Calculated properties

Y8GeP3Te4 (R-3m), I substituting for Te (site 1 of 2), 1 in 8 / r²SCAN / energy of substitution: 1.0 eV
AgCuSn (I4/mmm), (100) surface, 4.1 Å film / GGA-PBEsol (remark: doubtful: the cells may differ in a second way, such as a distortion that only some of them made, so their differences needn't come from the stated change) / density of states within about 0.2 eV of the Fermi energy: 0.518 states/eV per atom
hexagonal ScSb (#194), neutral Sc_Sb center (site 2 of 2), supercell size: 32 atoms / rMS-RPBEl / density of states within about 0.4 eV of the Fermi energy: 0.447 states/eV per atom
hexagonal MgZr6Sn (#187) / HSE / density of states within about 0.4 eV of the Fermi energy: 0.622 states/eV per atom